{"compound": "otherwise unpassivated GaAs(110) surface", "system": "reaction H2(g) + CH3* → H* + CH4(g) (exchange with a surface group; the molecule's H atom bonds to the surface group's C atom, and the rest of the molecule stays on the surface) at a surface Ga atom, As-H at a neighbouring site, 1.35 nm² periodic surface cell", "method": "r²SCAN+rVV10", "R(H-C) in the transition-state geometry, new bond [Å]": 1.46, "transition-state interatomic distance of the H–H bond broken in the reaction [Å]": 1.00, "d(Ga–C) at the TS (bond cleaved) [Å]": 2.17, "lower bound on the magnitude of the imaginary frequency at the transition state [cm-1]": 1121}
{"compound": "amorphous MoO3 with 4.1 OH per nm² (a model of molybdenum's native oxide)", "system": "reaction O-H* + HfCp(OMe)3 → O-Hf(OMe)3* + CpH (HfCp(OMe)3 = (cyclopentadienyl)trimethoxohafnium), 1.46 nm² cell", "method": "r²SCAN+rVV10", "remark": "one patch of a glass that a learned potential made", "H–C separation at the saddle point for the bond that forms [Å]": 1.31, "Hf–O separation at the saddle point for the bond that forms [Å]": 2.11, "dTS(O–H) of the bond cleaved in the reaction [Å]": 1.34, "lower bound on ν_imag of the transition state [cm-1]": 913}